DFT results

formula	symmetry	system	theory	remark	result
an extra Ge atom in amorphous sp²-bonded BN	-	charge +2, Fermi level at mid-gap, mean over cells' lowest sites	r2SCAN meta-GGA	not checked against measurements; the glass is a bond-switching model; the glass settled further in some cells	solution energy referenced to bulk Ge 1.18 eV; E_sol vs. isolated Ge atom -2.70 eV
Nb4N3	#139	Pt_{N} center, the lowest of the inequivalent sites, rich limits set by the pure elements or spontaneous vacancies, ignoring other compounds	r2SCAN meta-GGA	not checked against measurements	dissolution energy of Pt from bulk Pt (Nb-rich) 4.08 eV; dissolution energy of Pt from bulk Pt (N-rich) 6.26 eV
added In atom in a-Ni60Nb40	-	relaxed from the largest voids, mean over sites	PBEsol on r2SCAN geometries	not checked against measurements; a learned potential made the glass	solution energy referenced to bulk In 1.12 eV; E_sol at the saddle point of the easiest hop, referenced to bulk In 2.60 eV
amorphous phase of La2Si2O7	-	one H2 molecule, at one cell's lowest site, centred 2.7 Å from the nearest atom of the undisturbed glass, closest contact H to O 2.48 Å	r2SCAN+rVV10	not checked against measurements; a learned potential made the glass	E(host + dissolved gas) − E(host) − E(free gas) -0.12 eV; zero-point correction to the dissolution energy 0.10 eV
dinickel silicide	#62	Zn_{Si} center, rich limits set by the pure elements or spontaneous vacancies, ignoring other compounds	RPBE on r2SCAN geometries	not checked against measurements	dissolution energy of Zn from bulk Zn (Ni-rich) -0.76 eV; dissolution energy of Zn from bulk Zn (Si-rich) 0.78 eV
added Mo atom in a-Zn2SiO4	-	charge +3, Fermi level at mid-gap, mean over cells' lowest sites	r2SCAN meta-GGA	not checked against measurements; a learned potential made the glass	solution energy referenced to bulk Mo -0.33 eV
Si-rich a-SiN:H (13% H) containing one added Co atom	-	charge 0, mean over cells' lowest sites	r2SCAN meta-GGA	not checked against measurements; the glass is a bond-switching model; the glass settled further in some cells	solution energy referenced to bulk Co 1.20 eV; E_sol vs. isolated Co atom -3.43 eV
IrO2	P42/mnm	interstitial Si	r2SCAN meta-GGA	not checked against measurements	solution energy of Si relative to bulk Si 0.33 eV
added Ni atom in a-SrTiO3	-	charge +3, Fermi level at mid-gap, mean over cells' lowest sites	HSE06 on r2SCAN geometries	not checked against measurements; a learned potential made the glass	E_sol vs. isolated Ni atom -2.58 eV
an extra Ag atom in hydrogenated amorphous carbon (a-C:H) with 36% H	-	charge 0, mean over cells' lowest sites	HSE06 on r2SCAN geometries	not checked against measurements; the glass is a bond-switching model; charge or spin leaves the guest in some cells; an electronic state is unsure	E_sol vs. isolated Ag atom -0.07 eV
scandium trialuminide	#221	Cd_{Sc} center, rich limits set by the pure elements or spontaneous vacancies, ignoring other compounds	r2SCAN meta-GGA	not checked against measurements	dissolution energy of Cd from bulk Cd (Al-rich) 1.55 eV; dissolution energy of Cd from bulk Cd (Sc-rich) 3.51 eV
added Mg atom in a-Nb2O5	-	charge +2, Fermi level at mid-gap, mean over cells' lowest sites	HSE06 on r2SCAN geometries	not checked against measurements; a learned potential made the glass; the glass settled further in some cells	E_sol vs. isolated Mg atom -7.32 eV